Task: estimate the r2SCAN ΔSCF on r2SCAN+rVV10 geometries result for a surface C atom (bonded to 5 Ta; level with the surface's top heavy atom; one of 13 alike) of clean TaC(100) slab (remark: its lab check passed, but had no case like this).
Answer: core-level C 1s binding energy (from the Fermi level, calibrated to one measured line) 282.80 eV, core-level C 1s binding-energy shift (relative to the substrate's own line) -0.29 eV, initial-state part of the C 1s shift (relative to the substrate's own line) -0.13 eV and final-state (screening) part of the C 1s shift (relative to the substrate's own line) -0.16 eV

Q: What does ωB97M(2)//PBE0-D3(BJ) give for the gas-phase reaction Ta(O)Et3 → Ta(O)HEt2 + C2H4 (remark: not checked against measurements)?
A: The reaction enthalpy at 298 K is 125.2 kJ/mol.